Computed values

- c-Si, Tc interstitial (Tc_i), charge 0, spin 1/2, about D2d symmetry, nucleus: Tc with 10 Si at 2.43 to 2.74 Å, part of the defect and with the most spin: PBEsol on HSE06 geometries (remark: not a gapped ground state in this method; sensitive to the k-mesh) net spin within the atom's Voronoi cell 0.265 electrons
- non-crystalline Si3N4 functionalized with NH2 at 4.3 groups/nm² and NH at 4.3 groups/nm², Si atom (bonded to 4 Cl, and to N of the surface) of intact adsorbed SiCl4, coverage 0.86 per nm²: HSE06 ΔSCF on r2SCAN+rVV10 geometries (remark: its lab check passed, but had no case like this; one small patch, and a learned potential made the glass; the surface is metastable, as it has a lower form; a bond of the surface opens) Si 2p3/2 core ionization energy (relative to the vacuum level of the surface with no adsorbate, calibrated using one experimental peak) 106.87 eV, Si 2p3/2 binding energy shift relative to the substrate peak 1.60 eV
- Pd3Bi2S2 in I213, r2SCAN structure: HSE06 ballistic conductance per unit area across the (001) plane 0.250 ×10¹⁵ S/m², ballistic conductance per unit area across the (110) plane 0.252 ×10¹⁵ S/m², ballistic conductance per unit area across the (111) plane 0.257 ×10¹⁵ S/m²
- amorphous In-Ga-Zn oxide (In:Ga:Zn = 4:1:1), O atom (bonded to 4 In; 3.25 Å from the defect) at an O vacancy holding one H (charge +1; as H on metal; the missing O was bonded to 3 In and 1 Zn; nearest metals Zn at 1.9 Å, In at 2.1 Å, In at 2.2 Å, In at 2.4 Å and In at 3.6 Å): r2SCAN (remark: such values missed their lab check; a learned potential made the glass) ¹⁷O quadrupolar coupling constant C_Q -2.97 MHz, η (EFG) 0.79
- Ti(CH3)(NH3)Cl3* fragmentation step giving Ti(NH3)Cl3* + CH3* on a TiN(100) slab with an N/Ti mixed termination: RPBE//rev-vdW-DF2 Ea from the adsorbed reactant 1.30 eV
- a perfect crystal of CsCl-type NiAl, pulled normal to (111) at 0 K with the lateral lattice held and no shear, in its smallest cell, which allows no slip, tension positive: PBEsol normal stress at 0% elongation 0.1 GPa, normal stress at 3% elongation 9.1 GPa, normal stress at 6% elongation 15.7 GPa, normal stress at 9% elongation 20.2 GPa, normal stress at 12% elongation 23.4 GPa, normal stress at 15% elongation 25.6 GPa
- wurtzite AlN in P63mc, interstitial O, neutral: HSE06 O–N distance to the 2nd nearest N atom 2.37 Å, k_stretch(O–N) for the 2nd closest N atom to O 4.9 eV/Å²
- amorphous oxide with a metal composition of In:Ga:Zn = 2:1:3, O atom (of a hydroxyl; neighbours Zn at 2.03 Å (which has 3 O), Zn at 2.08 Å (5 O), Zn at 2.09 Å (4 O), Zn at 2.20 Å (5 O); H at 1.059 Å; 1.06 Å from the defect) at interstitial H (charge -1; as a hydroxyl; nearest metals Zn at 2.3 Å, Zn at 2.4 Å, Zn at 2.5 Å, In at 2.5 Å and Zn at 2.7 Å): r2SCAN (remark: such values missed their lab check; a learned potential made the glass; it may ionize in a larger cell; metals trap two of the electrons, and in HSE06 such forms are almost never as stable as charge +1; includes a lasting rearrangement of the glass) ¹⁷O quadrupolar coupling constant C_Q 1.35 MHz, η (EFG) 0.81
- formation of 2 NH2* from N2H4* on Rh(111) at a precoverage of 2.0 CH2CHCH2 nm⁻², 1.01 nm² cell: harmonic transition-state theory on optB88-vdW//rev-vdW-DF2 (remark: the same calculation in rev-vdW-DF2 missed its lab check on clean surfaces' barriers) log10 k_fwd (s⁻¹) at 200 °C 9.7, log10 k_fwd (s⁻¹) at 300 °C 10.1, log10 k_fwd (s⁻¹) at 400 °C 10.5, log10 of the reverse rate constant in s⁻¹ at 300 °C, per site at unit coverages -2.2
- individual Ti atom on the (110) surface of W: r2SCAN+rVV10 shortest distance to an W atom at the most stable adsorption site 2.57 Å, height h at the preferred adsorption site, above the top atom of the clean surface 1.99 Å, Bader charge at the lowest-energy site 0.84 e, Hirshfeld spin moment (absolute value) of the adsorbed atom at its global-minimum adsorption site 1.22 Bohr magnetons
- Ru(0001) surface with a 1/4 ML p(2×2) oxygen adlayer in hcp hollow sites, surface Ru atom (bonded to O and 9 Ru, and to Cl of the adsorbate; 1.1 Å below the adsorbate-free surface's top heavy atom; one of 2 alike) beside reacted WOCl4 (split into Cl3OW (on O and Ru) and Cl (on Ru)), coverage 0.99 per nm²: r2SCAN ΔSCF on r2SCAN+rVV10 geometries (remark: its lab check passed, but had no case like this; other products may be lower) Ru 3d5/2 binding energy (referenced to the Fermi level, calibrated to one measured line) 280.10 eV, Ru 3d5/2 binding energy shift relative to the substrate peak 0.10 eV, initial-state part of BE(Ru 3d5/2) − BE(substrate Ru 3d5/2) 0.19 eV, Ru 3d5/2 final-state shift vs. the substrate line -0.09 eV
- a free-standing (001) film of 2 cation layers cut from monoclinic (P21/c) HfO2, in-plane lattice relaxed, with areas as cut, bare: r2SCAN+rVV10 (remark: not checked against measurements; the film left that phase as it relaxed, and what it became depends on the search) slab energy in excess of the bulk crystal divided by the total area of both surfaces 1.129 J m⁻², energy measured from that of the bulk P21/c monoclinic structure 929.2 meV per cation, absolute electrostatic potential energy difference between the vacuum regions on either side of the slab 0.00 eV
- low-density amorphous InGaZnO4 (5.24 g/cm³) with an O vacancy, 168-atom sample no. 8: HISS + transition-state theory with r2SCAN prefactors (remark: a learned potential made the glass; not checked against measurements) log10 diffusion coefficient (cm²/s) of the defect with charge +2 at T = 100 °C -25.9, log10 diffusion coefficient (cm²/s) of the defect with charge +2 at T = 200 °C -20.6, log10 diffusion coefficient (cm²/s) of the defect with charge +2 at T = 300 °C -17.2, log10 diffusion coefficient (cm²/s) of the defect with charge +2 at T = 400 °C -14.8
- amorphous Si2N2O with 1.7 NH2, 3.4 OH and 3.4 NH per nm², etch step (*NH)2(*O)Si(OH) + HF(g) → (*NH)2(*O)SiF + H2O(g) (HF replacing OH), at the Si that starts bonded to O at 1.62, O at 1.66, N at 1.70 and N at 1.73 Å, whose 1.62 Å bond breaks, 1.18 nm² cell: r2SCAN+rVV10 (remark: its edge-sharing tetrahedra may be unusually reactive; one patch of a glass that a learned potential made; one site of one small amorphous model; the surface is metastable, as it has a lower form) ΔZPE of reaction (isolated reactants to isolated products) 0.01 eV
- the reaction CH3C* → CH2C* + H* on N-terminated ε-TaN(10-11): optB88-vdW//rev-vdW-DF2 (remark: the same calculation in rev-vdW-DF2 missed its lab check; the barrier may be too low, as DFT didn't follow the whole path; the saddle is mainly another motion than the bond's breaking) Ea from the adsorbed reactant 0.78 eV
- SiH2I2 + SiH3N(CH3)2 → SiHI2N(CH3)2 + SiH4 (gas-phase ligand exchange): PW6B95-D3(BJ)//ωB97X-D3(BJ) (remark: not checked against measurements) enthalpy of reaction at 298 K -28.7 kJ/mol